Simulation summary

formula  symmetry  system  method  remark  energy of substitution [eV]
TaNbCo4  F-43m  Hf substituting for Ta, 1 in 4  PBEsol  -  -0.40
Ag₃Cl₂Br  Immm  copper on the silver site (Cu_{Ag}) (site 1 of 2), 1 out of 15  PBE  -  0.15
HgZn₅SeTe₅  P3m1  copper on the zinc site (Cu_{Zn}) (site 2 of 5), 1 out of 15  RPBE  doubtful: it includes the strain energy of another functional's geometry  1.48
Hf₂NbN₃  P3̄m1  tungsten on the niobium site (W_{Nb}), 1 out of 4  revPBE  doubtful: it includes the strain energy of another functional's geometry  2.49
AgAlSSe  R3m  arsenic on the selenium site (As_{Se}), +3% biaxial strain in the (0001) plane (indexed on the ordered cell), 1 in 7  PBEsol  -  0.84
YSc5N6  P2/m  C substituting for N (site 4 of 4), 1 in 12  PET-OMat-S (machine-learned potential)  -  3.74
SnPtSSe3  P3m1  P substituting for Se (site 1 of 3), 1 in 12  PBE+rVV10L  doubtful: it includes the strain energy of another functional's geometry  0.58
WTi3O8  Cmmm  Ta substituting for Ti (site 1 of 2), 1 in 6  PET-MAD-S 1.6 (machine-learned potential)  -  0.99
Sn₂SeO₃  R3̄m  arsenic on the selenium site (As_{Se}), 1 out of 4  PET-OMat-S (machine-learned potential)  -  1.72
Sc₂Ge₂Te₅  P3̄m1  phosphorus on the tellurium site (P_{Te}) (next to 6 Ge), 1 out of 20  LDA  doubtful: it includes the strain energy of another functional's geometry  0.50
δ-TiH₂  -  fluorine on the hydrogen site (F_{H}), 1 out of 16  LDA  doubtful: it includes the strain energy of another functional's geometry  -2.14
GeBi₂Se₄  R3m  antimony on the germanium site (Sb_{Ge}), 1 out of 4  PET-OMat-S (machine-learned potential)  doubtful: it includes the strain energy of another functional's geometry  -0.06